rev-vdW-DF2 gives NH2 on Cu(111) a shortest N–Cu bond length between adsorbate and surface of 1.97 Å and a r(N–H) within the adsorbate of 1.02 Å.